First-principles data

Task: estimate the LDA result for monoclinic Rb2SrZn2Se2S2 (#8).
Answer: direction-averaged hole mass mh (harmonic mean) 0.863 m_0